Simulation summary

According to r2SCAN with a full core hole, an O atom (of a hydroxyl; neighbours Zn at 1.95 Å (which has 4 O), Zn at 1.97 Å (4 O), Zn at 2.03 Å (4 O); H at 1.028 Å; 1.03 Å from the defect) at interstitial H (charge +1; as a hydroxyl; nearest metals Zn at 2.3 Å, Zn at 2.4 Å, Zn at 2.6 Å, Zn at 2.6 Å and Zn at 2.6 Å) in amorphous ternary oxide containing indium and zinc in a mole ratio of 1 to 2 (remark: such values missed their lab check; a learned potential made the glass) has a defect-induced shift of the same atom's O K-edge onset of 2.14 eV and an O K-edge XAS centroid shift vs. the same atom in the defect-free structure of 1.21 eV.
At the LAK with a full core hole on r2SCAN geometries level, an O atom (neighbours Ga at 1.84 Å (which has 4 O), Zn at 1.91 Å (3 O), Zn at 1.99 Å (4 O); 3.03 Å from the defect) at an O vacancy (charge +2; the missing O was bonded to 1 Ga and 3 Zn; nearest metals Zn at 2.3 Å, Zn at 2.4 Å, Zn at 2.5 Å, Ga at 3.1 Å and Zn at 3.4 Å) in amorphous Ga-Zn oxide (Ga:Zn = 1:5) (remark: such values missed their lab check; a learned potential made the glass; includes a lasting rearrangement of the glass) shows a defect-induced shift of the same atom's O K-edge onset of 0.03 eV and an O K-edge XAS centroid shift vs. the same atom in the defect-free structure of 0.00 eV.